First-principles data

Q: What does DFT (r2SCAN) give for YNi2B2 (C2/c)?
A: The bulk modulus is 173 GPa.